{"compound": "Ca5Te3SSe", "space_group": "Cm", "system": "on the lattice of Sr5Te3SSe", "method": "HSE06", "frequency of the lowest Γ-point optical mode (negative values denote imaginary frequencies) [cm⁻¹]": 49.06}